Simulation summary

[r²SCAN] Y3ZrCu4 [P4/mmm]: Weiss constant θ = 63 K
[r²SCAN] Sr2Ni3AuSb4 [P-4m2]: Vzz(Au) = -3.81 ×10²¹ V/m², quadrupole asymmetry parameter for gold = 0.00
[HSE06 + SOC] TaNiB2 [Pnma]: Seebeck tensor component Saa at 300 K without doping = 1 μV/K, Seebeck tensor component Saa at 600 K without doping = 2 μV/K
[HSE06 + SOC] layered hexagonal MgMoN2: thermopower S (undoped, T = 600 K) = 66 μV/K, thermopower S (undoped, T = 900 K) = 41 μV/K
[r²SCAN] PdPt2Au [R-3m]: Vzz(Pd) = 0.32 ×10²¹ V/m², Pd NQCC (absolute value) = 5.08 MHz, highest Pd NQR frequency = 1.53 MHz, Vzz(Pt) = -5.34 ×10²¹ V/m², quadrupole asymmetry parameter for platinum = 0.00
[r²SCAN] Th3AuC [Cmcm]: Vzz(Au) = 24.1 ×10²¹ V/m², quadrupole asymmetry parameter for gold = 0.21, Au NQCC (absolute value) = 318 MHz, highest Au NQR frequency = 160 MHz
[r²SCAN+rVV10 with HSE06 band edges] Ru(0001)/1L-BiOCl (remark: this method failed a lab check: a barrier's change between two contacts, against spectra): φBn = -0.347 eV
[r²SCAN] MgIrPt2 [Cmmm]: Vzz(Ir) = 11.3 ×10²¹ V/m², quadrupole asymmetry parameter for iridium = 0.16
[r²SCAN] HgZn2O3 [Fdd2]: one-dimensional rms displacement of Hg atoms at 0 K = 0.043 Å, one-dimensional rms displacement of Zn atoms at 0 K = 0.045 Å, one-dimensional rms displacement of O atoms at 0 K = 0.057 Å
[r²SCAN+rVV10] film of Zn2SnO4(101) [Imma] [spinel (111)] on CaSnO3(01-12) [R-3]: interface dipole (ID) = 1.03 eV
[HSE06 + SOC] La3AgSiS7 [P63], conduction-band electrons: Seebeck coefficient α for a doping density of 1e+21/cm³ at 300 K = -16 μV/K
[r²SCAN] Y3RuSi3 [C2/m]: (ρλ)_max (worst transport axis) = 55.2 ×10⁻¹⁶ Ω m²
[r²SCAN] Sm3Os2O10 [P-1]: Vzz(Os) = -17.4 ×10²¹ V/m², quadrupole asymmetry parameter for osmium = 0.80, Os NQCC (absolute value) = 361 MHz, highest Os NQR frequency = 199 MHz
[HSE] Cu2InBSe4 [I-4], V_B: double acceptor level (-/2-) above Ev = 0.82 eV, double acceptor level (-/2-) below Ec = 0.89 eV, triple acceptor level (2-/3-) above Ev = 1.19 eV, triple acceptor level (2-/3-) below Ec = 0.52 eV
[r²SCAN+U] Eu5Zr3S12 [P-62m]: Curie transition temperature = 38 K, T_ord (mean field) = 55 K, Weiss constant θ = 54 K, total magnon bandwidth W_mag = 8.0 meV
[r²SCAN] 4H-SiC(000-1) covered by YCo3: interfacial energy γ = 0.81 J/m^2